Compound & Symmetry & Case & Method & Result \\
\hline
LaLuCo$_{2}$Si$_{2}$ & No. 74 & -2.4% uniaxial deformation along [100] & r2SCAN & lowest optical phonon at the zone centre (negative if imaginary) 90.86 cm⁻¹ \\
Pb$_{3}$ZnS$_{4}$ & No. 123 & using the Pb$_{3}$SnS$_{4}$ cell parameters & HSE06 & calculated band gap 1.03 eV \\
HfZrCS & R3m & - & SevenNet-0 (machine-learned potential) & elastic constant C44 65.71 GPa; Poisson's ratio (Hill average) 0.305; longitudinal speed of sound in a polycrystal 5.500 km/s; transverse speed of sound in a polycrystal 2.912 km/s; elastic Debye temperature 390.5 K \\
HfVW & No. 156 & - & LAK & density of states within about 0.2 eV of the Fermi level 0.968 states/eV per atom; mean Fermi velocity 2.955 10⁵ m/s \\